compound  functional  interfacial spacing d [Å]
gold (001)/strontium hafnate (001) stack  r²SCAN+rVV10  2.24